| compound | case | functional | remark | equilibrium charge state at EF = E_VBM of Ge [e] | stable defect charge at the n-type limit of the Ge gap (EF = E_CBM) [e] |
|---|---|---|---|---|---|
| O dangling bond (backed by one Ge) near the interface of GeO2 on Ge(001) | d_int = 5.0 Å (in a-GeO2, from interface #2) | HISS | one site in one model; shallow levels aren't counted | 0.00 | -1 |
| unsaturated bond on a Ge atom bonded to three other Ge atoms, close to the interface of HfO2 on Ge(001) | 0.4 Å deep in Ge, interface 1, top HfO2/Ge(001) interface | TASK | one site in one model; shallow levels aren't counted | 0.00 | -1 |